Calculated properties

* B2 W$_{0.5}$Mo$_{0.5}$, +1.5% biaxial strain in the (001) plane: PBE+rVV10L density of states within about 0.2 eV of the Fermi level 0.536 states/eV per atom, energy relative to the unstrained cell 11.69 meV/atom, mean in-plane stress, positive in tension 7.923 GPa